Calculated properties

Crystal & Space group & Case & Functional & Remark & Result \\
\hline
ordered Ti2Ga0.5Al0.5C & P-6m2 & substitutional N impurity at the C site, 1 out of 8 & MACE-MPA-0 (machine-learned potential) & - & energy of substitution -1.8 eV \\
ordered NbAs0.5P0.5 & Imm2 & (010) face, 5.1 Å thin film & DFT-PBE & doubtful: it includes the strain energy of another functional's geometry & surface energy γ 2.5 J/m² \\
PtRu & P-6m2 & (11-20) face, 9.6 Å thin film & DFT-r2SCAN & - & surface energy γ 2.5 J/m² \\
Fe2Ni & - & (10-10)-oriented film, around 10 Å thick, {211} surface in the parent cubic setting & RPBE & - & electron work function 3.6 eV \\
TiNbO4 & - & (100) film, about 10 Å thick ({110} on the underlying tetragonal axes), with S for the outermost O & PBEsol+U & - & density of states within about 0.2 eV of the Fermi energy 0.344 states/eV per atom; spin polarization near the Fermi level 26.48 %; largest on-site spin moment 0.879 μ_B \\
ordered Mg0.75Zn0.25O & R-3m & substitutional H impurity at the O site (next to 3 Mg and 3 Zn), 1 out of 16 & DFT-PBEsol & - & energy of substitution 6.2 eV \\
PtS3Se3Sn3Te2 & Pm & - & DFT-PBEsol & - & theoretical density 6.266 g/cm3; mean NN distance 2.598 Å; lattice parameter a 6.139 Å; unit-cell parameter b 3.748 Å; cell length c 13.13 Å; lattice angle β of the conventional cell 90.67 ° \\
CoFe3 & Cmmm & (010) face, 7.9 Å thin film & DFT-PBE & - & density of states within about 0.2 eV of the Fermi energy 0.965 states/eV per atom; spin polarization near the Fermi level -32.74 %; largest on-site spin moment 2.635 μ_B \\